DFT results

ZrNbF₆ (space group Fm3̄m, #225)
functional: DFT (PBE)
theoretical band gap: 0.62 eV